When YZnPO [R3̄m, No. 166] (+6.75% shear strain between [1-100] and [11-20]) is calculated with r2SCAN, the lowest optical phonon at the zone centre (negative if imaginary) is 85.61 cm⁻¹. When Cs2PdCl6 [Fm-3m] is calculated with PBEsol, the lowest optical phonon at the zone centre (negative if imaginary) is 50.43 cm⁻¹.